Simulation summary

transition-state theory on HSE06-D3(BJ)//r2SCAN+rVV10 with a ωB97M-V cluster correction predicts that the etch step (*Si)3Si(CH3) + HF(g) → (*Si)2SiF(CH3) + *SiH (HF breaking the Si-Si back bond) on CH3-Si(111) (every atop Si site bearing one CH3) (1.15 nm² slab model) (remark: r2SCAN+rVV10 missed its lab check on barriers; a lower path may exist) has a common logarithm of the rate in s⁻¹ per empty site for crossing the barrier from the gas at 1 Torr and 25 °C of -36.2, a common logarithm of the rate in s⁻¹ per empty site for crossing the barrier from the gas at 1 Torr and 250 °C of -19.5 and a common logarithm of the rate in s⁻¹ per empty site for crossing the barrier from the gas at 1 Torr and 600 °C of -10.5.